Computed values

We ran r2SCAN+rVV10 on C substituting for Cd (C_Cd) in ordered Mg0.75Cd0.25Te (P-43m) (an ordered alloy) and found that its local magnetic moment on the C atom in charge state -1, within its PAW sphere is 0.42 Bohr magnetons.